Computed values

Calculations on a surface Hf atom (bonded to 4 O, and to C of the adsorbate; 0.8 Å below the adsorbate-free surface's top heavy atom) beside intact adsorbed C2H4 on clean m-HfO2(001) (adsorbate coverage of 0.95 per nm²) with HSE06 ΔSCF on r2SCAN+rVV10 geometries (remark: its lab check passed, but had no case like this; the surface is metastable, as it has a lower form; its calibration, in a metal, may not carry over; a bond of the surface opens; less sure for a transition metal in a compound) yield an E_B(Hf 4f7/2) (adsorbate-free surface E_vac = 0, calibrated to one experimental line) of 21.76 eV.